Simulation summary

crystal	symmetry	case	method	remark	result
ZrNi2Si2	I4/mmm	Re substituting for Ni, 1 in 10	HSE06	-	substitution energy 1.2 eV
HgZn3S3Se	P3m1	-	TM	doubtful: it includes the strain energy of another functional's geometry	formation energy -0.5 eV/atom
ScNbPt2Sn2	Pmn21	neutral scandium monovacancy (VSc), 24-site supercell	r2SCAN	-	mean outward shift of the defect site's first shell of neighbours -0.027 Å; largest shift of a host atom 0.202 Å
Ge3Te4	R-3m	Co substituting for Ge (site 1 of 2), 1 in 12	r2SCAN+rVV10	-	lattice constant a 4.003 Å; lattice constant c 40.92 Å; mean distance from the doped site to its 6 nearest neighbours 2.607 Å